DFT results

Ta2Ni3 in P4/nmm, Hf substituting for Ta (10-fold site), 1 in 16 | PBEsol | density of states N(E) averaged over approximately E<sub>F</sub> ± 0.4 eV: 0.509 states/eV per atom
Ta2WN3 in P31m, Nb substituting for Ta, 1 in 12 | r2SCAN (remark: doubtful: the cell's symmetry or starting geometry may have kept it from a lower structure) | density of states N(E) averaged over approximately E<sub>F</sub> ± 0.4 eV: 0.481 states/eV per atom
BiSbAs<sub>2</sub> in No. 160, tellurium substitutional on arsenic (Te<sub>As</sub>) (next to 3 Sb), 1 of 14 replaced | rVV10 | density of states N(E) averaged over approximately E<sub>F</sub> ± 0.4 eV: 0.285 states/eV per atom
FePt3Ni12 in I4/mmm, neutral Pt vacancy (site 1 of 2), 32-atom cell | r2SCAN | density of states N(E) averaged over approximately E<sub>F</sub> ± 0.4 eV: 1.042 states/eV per atom | spin polarization near the Fermi level: -69.45 % | total spin moment per cell: 26.9 Bohr magnetons | largest local magnetic moment (spin contribution): 3.219 Bohr magnetons
AuCuSn<sub>2</sub> in No. 1 | r2SCAN | density of states N(E) averaged over approximately E<sub>F</sub> ± 0.4 eV: 0.355 states/eV per atom
Mn<sub>2</sub>B in No. 140, oxygen substitutional on boron (O<sub>B</sub>), 12.5% O doping | r2SCAN | density of states N(E) averaged over approximately E<sub>F</sub> ± 0.4 eV: 0.944 states/eV per atom
D022 NbAl<sub>3</sub> in No. 139, scandium substitutional on niobium (Sc<sub>Nb</sub>), 11.1% Sc doping | r2SCAN+rVV10 | density of states N(E) averaged over approximately E<sub>F</sub> ± 0.4 eV: 0.207 states/eV per atom
SrGaSi in No. 187, nickel substitutional on gallium (Ni<sub>Ga</sub>), 1 of 8 replaced | TASK | density of states N(E) averaged over approximately E<sub>F</sub> ± 0.4 eV: 0.294 states/eV per atom
La<sub>3</sub>Pd<sub>2</sub>Si<sub>2</sub>N<sub>3</sub> in No. 139 | r2SCAN+SOC | density of states N(E) averaged over approximately E<sub>F</sub> ± 0.4 eV: 0.326 states/eV per atom
A15 Mo<sub>3</sub>Al, lead substitutional on aluminum (Pb<sub>Al</sub>), 1 of 8 replaced | LDA | density of states N(E) averaged over approximately E<sub>F</sub> ± 0.4 eV: 0.479 states/eV per atom
AuCu<sub>4</sub>Ag<sub>2</sub>In<sub>2</sub> in No. 12 | r2SCAN | density of states N(E) averaged over approximately E<sub>F</sub> ± 0.4 eV: 0.258 states/eV per atom
Ti<sub>4</sub>AuZnC<sub>2</sub> in No. 187 | PBEsol | density of states N(E) averaged over approximately E<sub>F</sub> ± 0.4 eV: 0.712 states/eV per atom